Task: estimate the r²SCAN result for V<sub>4</sub>AlC<sub>3</sub> MAX phase (space group P6<sub>3</sub>/mmc, hexagonal).
Answer: magnetization M 0.0 μ_B/atom

Q: What does r²SCAN+rVV10 give for ZrAsTe (space group P4/nmm, tetragonal)?
A: The volumetric mass density is 7.30 g/cm³, the signed distance to the hull of all other phases (positive above) is 52 meV/atom, the E<sub>coh</sub> is 4.83 eV atom⁻¹ and the D(E<sub>F</sub>) is 0.33 per eV per atom.

Q: What does r²SCAN+D4 give for Ge<sub>2</sub>Te<sub>3</sub>I<sub>4</sub> (space group P-3m1, trigonal)?
A: The m*<sub>DOS</sub>,e is 0.42 mₑ, the minimum CB to CB+1 separation ΔE<sub>min</sub> around the CBM is 0.29 eV, the electron effective mass in the lightest direction is 0.16 mₑ, the CB to CB+1 separation ΔE at the CBM k-point is 0.42 eV, the valence-band DOS effective mass is 4.39 mₑ and the minimum energy spacing between the highest and second-highest valence bands near the band edge is 0.39 eV.

Q: What does r²SCAN give for Ba6Sn2C (space group Fm-3m)?
A: The ΔE<sub>f</sub> is -0.4 eV atom⁻¹.

Q: What does HSE06 with spin-orbit coupling give for RbAuP (space group C2/m)?
A: The minimum direct gap minus fundamental gap from HSE06 with spin-orbit coupling is 0.62 eV and the SOC-induced band gap narrowing (HSE06) is 0.00 eV.

Task: estimate the a learned potential, on a structure that the potential relaxed and DFT didn't result for CaIrAl (space group Cmcm, orthorhombic).
Answer: volume after relaxation with a machine-learning interatomic potential instead of DFT 19.78 Å³/atom, MLIP formation energy (MLIP-relaxed structure, no DFT relaxation) -0.633 eV atom⁻¹ and MLIP energy above competing phases (MLIP-relaxed structure, no DFT relaxation) 31 meV/atom

Q: What does r²SCAN+D3, averaged at 300 K give for SbCl<sub>3</sub> (space group Pnma, orthorhombic)?
A: The mean hole effective mass m<sub>h</sub>* is 2.494 mₑ.

Task: estimate the r²SCAN result for CsFeI<sub>4</sub> (space group I-4, tetragonal).
Answer: volumetric mass density 4.23 g/cm³, signed distance to the hull of all other phases (positive above) -68 meV/atom and E<sub>coh</sub> 2.62 eV atom⁻¹

Task: estimate the rev-vdW-DF2 result for BiTeI (space group R-3m, rhombohedral).
Answer: volumetric mass density 6.68 g/cm³
In the lab, BiTeI (P3m1) shows a density of 6.91 g/cm³ (experimental density).

Task: estimate the r²SCAN result for ScIrAl<sub>5</sub> (space group P4/mmm, tetragonal).
Answer: ΔE<sub>f</sub> -0.7 eV atom⁻¹

Q: What does r²SCAN give for YB3O6 (space group P-6m2)?
A: The volume per atom is 16 Å³/atom.

Task: estimate the GGA-PBE result for NbW<sub>2</sub>B<sub>4</sub> (space group Immm, orthorhombic).
Answer: ΔE<sub>f</sub> -0.5 eV atom⁻¹

Task: estimate the r²SCAN, of the electrons alone, at long wavelengths result for LuIn<sub>7</sub>P<sub>8</sub>S<sub>32</sub> (space group I-4, tetragonal).
Answer: refractive index anisotropy (Δn) 0.034 and RI 2.298

Q: What does GGA-PBE give for Ca<sub>2</sub>Cu<sub>2</sub>I (space group P-6m2, hexagonal)?
A: The magnetization M is 0.0 μ_B/atom.

Task: estimate the r²SCAN+rVV10 with independent particles and G0W0's gap, where absorption reaches 1 per μm result for Cs<sub>2</sub>Sn<sub>2</sub>O<sub>3</sub> (space group I4/mmm, tetragonal) (gap: G0W0, wavelength: 589, thickness: 500).
Answer: optical absorption edge taken at α = 1 μm⁻¹ 3.34 eV

Q: What does DD-r²SCANH with spin-orbit coupling give for RbSrBiO<sub>3</sub> (space group P-3m1, trigonal)?
A: The DD-r²SCANH direct–fundamental gap difference E<sub>g</sub>,dir − E<sub>g</sub> is 0.20 eV.